Computed values

r²SCAN run on monoclinic MgCdSe2 in Cm, No. 8 finished: compression modulus = 51 GPa
PBEsol run on trigonal MgAcReO6 in P312, No. 149 finished: compression modulus = 115 GPa
PBEsol run on monoclinic Fe2Pd3Ni in C2/m, No. 12 finished: compression modulus = 197 GPa
SevenNet-l3i5 (machine-learned potential) run on tetragonal CoIr3Pt4Si4 in I-42m, No. 121 finished: compression modulus = 220 GPa
MACE-MPA-0 (machine-learned potential) run on MoCo5 in P-62m finished: compression modulus = 212 GPa
PET-MAD-S 1.6 (machine-learned potential) run on tetragonal CaMg2CdTe2Se2 in I4/mmm, No. 139 finished: compression modulus = 52 GPa
PBEsol run on NbMo8 in I4/mmm finished: compression modulus = 269 GPa
PET-MAD-S 1.6 (machine-learned potential) run on LaPdSn in Pnma finished: compression modulus = 66 GPa